DFT results

harmonic transition-state theory on rev-vdW-DF2 gives the elementary step Ru(C2H5)Cl3* + * → Ru(C2H4)Cl3* + H* on Ru(0001) (remark: this method missed its lab check on barriers) a log10 of the rate constant of the forward reaction in s⁻¹ at 200 °C of 8.1, a log10 of the rate constant of the forward reaction in s⁻¹ at 300 °C of 8.9, a log10 of the rate constant of the forward reaction in s⁻¹ at 400 °C of 9.5 and a 300 °C reverse rate constant per site at unit coverages, log10(k/s⁻¹) of 3.8.

harmonic transition-state theory on r²SCAN+rVV10//rev-vdW-DF2 predicts that the elementary step CH3OH* + * → CH2OH* + H* on Mo(111) (remark: the same calculation in rev-vdW-DF2 missed its lab check on barriers) has a log10 of the rate constant of the forward reaction in s⁻¹ at 200 °C of 4.8, a log10 of the rate constant of the forward reaction in s⁻¹ at 300 °C of 6.1, a log10 of the rate constant of the forward reaction in s⁻¹ at 400 °C of 7.1, a 300 °C reverse rate constant per site at unit coverages, log10(k/s⁻¹) of 1.7 and a log10 of the reaction probability per incident gas molecule at 300 °C of -1.2.

harmonic transition-state theory on r²SCAN+rVV10//rev-vdW-DF2 predicts that the elementary step SiHCl* + * → SiCl* + H* on Rh(111) (remark: the same calculation in rev-vdW-DF2 missed its lab check on barriers; the saddle is mainly another motion than the bond's breaking; the slab's lower magnetic state isn't used) has a log10 of the rate constant of the forward reaction in s⁻¹ at 200 °C of 10.1, a log10 of the rate constant of the forward reaction in s⁻¹ at 300 °C of 10.6, a log10 of the rate constant of the forward reaction in s⁻¹ at 400 °C of 10.9 and a 300 °C reverse rate constant per site at unit coverages, log10(k/s⁻¹) of 3.6.